DFT results

barium silver tin sulfide (BaAg2SnS4) [No. 23], (010) face, 7.1 Å slab | WC (remark: doubtful: it includes the strain energy of another functional's geometry) | surface energy per unit area: 0.3 J/m2
(10-10)-oriented wurtzite magnesium telluride surface, 4.0 Å slab | LDA (remark: doubtful: it includes the strain energy of another functional's geometry) | surface energy per unit area: 0.3 J/m2
(100)-oriented SrBiO2I surface [No. 63], 11.7 Å slab | PBE+D3(BJ) (remark: doubtful: it includes the strain energy of another functional's geometry) | surface energy per unit area: 1.0 J/m2
W-Mo compound W6Mo [No. 148], (11-20) face, 17.9 Å slab | PBE | surface energy per unit area: 3.6 J/m2
(110)-oriented thortveitite-type indium germanate surface [No. 12], 5.2 Å slab | MACE-MPA-0 (machine-learned potential) | surface energy per unit area: 0.8 J/m2
(001)-oriented rock-salt zirconium mononitride surface [No. 225], 13.7 Å slab | r2SCAN | surface energy per unit area: 1.6 J/m2
Cd-In compound CdIn [No. 129], (110) face, 6.7 Å slab | LDA (VWN) (remark: doubtful: it includes the strain energy of another functional's geometry) | surface energy per unit area: 0.7 J/m2
(0001)-oriented trigonal tellurium surface [No. 152], 9.9 Å slab | PBEsol | surface energy per unit area: 0.5 J/m2
Si3CGe2 [I-4m2], (100) surface, 7.2 Å film | PET-OMat-S (machine-learned potential) | surface energy per unit area: 1.0 J/m2
(11-20)-oriented Zn3S2Se surface [No. 160], 7.7 Å slab | LDA (remark: doubtful: it includes the strain energy of another functional's geometry) | surface energy per unit area: 0.6 J/m2
(100)-oriented TiGeSi surface [No. 43], 4.9 Å slab | BLYP (remark: doubtful: it includes the strain energy of another functional's geometry) | surface energy per unit area: 0.5 J/m2
Fe-Ni compound Fe2Ni [No. 12], (100) face, 6.1 Å slab | PBEsol | surface energy per unit area: 2.4 J/m2
Li-Au-Sn compound LiAuSn2 [No. 164], (10-10) face, 11.3 Å slab | PBEsol | surface energy per unit area: 0.7 J/m2
(11-20)-oriented Zn5S3Se2 surface [No. 160], 5.9 Å slab | PBE | surface energy per unit area: 0.4 J/m2
(010)-oriented β-tungsten diphosphide surface, 11.2 Å slab | PBEsol (remark: doubtful: it includes the strain energy of another functional's geometry) | surface energy per unit area: 1.7 J/m2
chromium tungsten boride (CrWB2) [No. 38], (010) face, 4.5 Å slab | LDA (remark: doubtful) | surface energy per unit area: 4.5 J/m2